Crystal	Space group	Case	Method	Remark	Result
Cd3GeI8	R-3m	+0.5% biaxial strain in the (0001) plane	rVV10	-	calculated minimum direct energy gap 1.846 eV
Hg2MnZnS2Se2	P1	-	DFT-LDA	-	magnetization M 0.00 μB/atom
Zr2Ag	Immm	-	HSE06 hybrid DFT	-	density of electronic states g(E) within roughly 0.4 eV on either side of the Fermi level 0.459 states/eV per atom
Mg2Zn2CdO5	Cm	-	HSE06 hybrid DFT	-	me* 0.30 m_e
NbS2F2	P-1	-	rev-vdW-DF2	doubtful	direction-averaged hole mass mh (harmonic mean) 3.647 m_e
RbAu3S2	P-3m1	-	PET-MAD-S 1.6+D3(BJ) (machine-learned potential)	-	V/N 26.4 Å³ per atom
Cs2ScAlTe4	C2	-	SOGGA11	doubtful: it relaxed to a cell whose proportions differ from the given one's by over 8%; without LO-TO splitting	ω_max(Γ) 330 cm^-1
LuGeTe3	P-31m	-	r2SCAN+D3(BJ)	without LO-TO splitting	ω_max(Γ) 296 cm^-1